Calculations on AgSe3I (Pmna) with r2SCAN+rVV10 shifted to the HSE06 gap yield a theoretical optical absorption onset relative to Eg of 0.32 eV, an energy at which direct absorption first reaches 10 per micrometre of 2.84 eV, a coefficient of direct absorption for 589 nm light of 0.00 per μm and an ideal solar cell efficiency η (thickness L = 0.5 μm, direct absorption) of 12.2 %.
With r2SCAN, we obtain for BaO2 (Pnma) a hole effective mass along the c axis of 1.6 m₀ and an effective mass of holes in the a direction of 2.1 m₀.
Calculations on MgTa3Ru4 (I4/mmm) with r2SCAN yield a theoretical fundamental gap including spin–orbit effects of 0.00 eV.
Calculations on C17H20AlNS (P-1) with r2SCAN+rVV10 yield an energy above hull (E_hull) of 188 meV atom⁻¹, a cohesive energy of 4.80 eV/atom and a density of 1.29 g/cc.